Simulation summary

- Si: silicon with 1 C and 2 H added, structure 332b19: PBEsol energy from the start -0.25 eV